Task: estimate the DFT (r2SCAN) result for Ag2InGaSe4 [I-4, no. 82].
Answer: min. optical phonon freq. at Γ (imag. as negative) 24.10 cm-1

Task: estimate the DFT (LDA) result for ZnSiN2 (zinc silicon nitride) [I-42d, no. 122] (pressurized to 10 GPa).
Answer: calculated Eg^dir 3.373 eV

Q: What does DFT (LDA) give for RhAg5 [P4/mmm, no. 123]?
A: The density of electronic states g(E) within roughly 0.2 eV on either side of the Fermi level is 0.710 states/eV per atom, the degree of spin polarisation around EF is -15.00 % and the maximum spin magnetic moment on a single atom is 0.293 μ_B.

Q: What does vdW-DF3-opt1 give for HfZrSe2Te2 [P-3m1]?
A: The formation energy from the elements is -1.15 eV per atom.